Calculated properties

Task: estimate the r2SCAN+rVV10 result for Ca3InSn3 in P-1.
Answer: modulus of elasticity in shear 21 GPa and Young's modulus of elasticity 55 GPa

Q: What does DFT (PBEsol) give for InAuHo in #189?
A: The modulus of elasticity in shear is 43 GPa and the Young's modulus of elasticity is 112 GPa.

Q: What does r2SCAN+rVV10 give for Hf4CN3 in #166?
A: The modulus of elasticity in shear is 185 GPa and the Young's modulus of elasticity is 454 GPa.

Task: estimate the DFT (PBEsol) result for GaHf2C in #194.
Answer: modulus of elasticity in shear 108 GPa and Young's modulus of elasticity 261 GPa